Calculated properties

Compound	Symmetry	Functional	Result
NiPt12Ga3	No. 123	r²SCAN	Ni 3d electron count per atom (filled states) 8.6; occupied Ni 3d band center relative to the Fermi level -2.27 eV; Pt 5d electron count per atom (filled states) 8.9; occupied Pt 5d band center relative to the Fermi level -3.53 eV; Ga 4s electron count per atom (filled states) 1.2; occupied Ga 4s band center relative to the Fermi level -7.02 eV
Cu2Cr2O7 (copper(I) dichromate)	No. 43	r²SCAN+U	site-resolved magnetic moment (Cu) 0.62 μB; site-resolved magnetic moment (Cr) -0.72 μB